Simulation summary

Task: estimate the DFT-HSE06 result for NaPd$_2$GaSe$_4$ (#59) (element: Na).
Answer: average binding energy per Na atom 2.87 eV, average voltage for full Na extraction 2.87 V, volume expansion on Na insertion, relative to the empty host 10.2 %, energy above competing phases after complete Na removal 175 meV/atom and theoretical electronic band gap of the fully Na-deintercalated structure 0.00 eV